According to GW (G0W0 from PBE), 3C-carborundum (under biaxial strain of +1.5% in the (001) plane) has a calculated lowest direct bandgap of 5.522 eV. When unstrained SiC (cubic, F-43m) is measured, the smallest direct gap is 6.0 eV (300 K).
According to HSE06@PBE, W3MoSe6Te2 in Pmm2 (+2% uniaxial strain along [001]) has a calculated lowest direct bandgap of 1.363 eV.